Simulation summary

[PBEsol on r2SCAN+rVV10 geometries] free-standing GeO2(001) (α-PbO2-type parent phase, Pbcn, No. 60, thickness of 4 cation layers), indexed with a = 4.3 Å, b = 5.3 Å, c = 4.8 Å, no adsorbates (remark: not checked against measurements): bulk energy of the corresponding polymorph with respect to rutile (P42/mnm) = 98.0 meV per cation
[one-shot HSE06 on r2SCAN+rVV10 orbitals and geometries] freestanding (001)-oriented brookite (Pbca) TiO2 film 3 cation layers thick, indexed with a = 9.2 Å, b = 5.4 Å, c = 5.1 Å, no adsorbates (remark: not checked against measurements; these methods wrongly put other TiO2 phases below rutile): bulk energy of the corresponding polymorph with respect to rutile (P42/mnm) = -42.7 meV per cation